With HSEsol, we obtain for tetragonal Ti$_3$MoCuNi [No. 139] (remark: doubtful: the cell and its end members may not have kept one structure) an energy of mixing from Ti3MoCu2 and Ti3MoNi2 in the P4/mmm structure of 6.579 meV/atom.
With MS-B86bl, we obtain for Ti6Mo2Cu3Ni [I4mm] (remark: doubtful: it includes the strain energy of another functional's geometry) an energy of mixing from Ti3MoCu2 and Ti3MoNi2 in the P4/mmm structure of 2.965 meV/atom.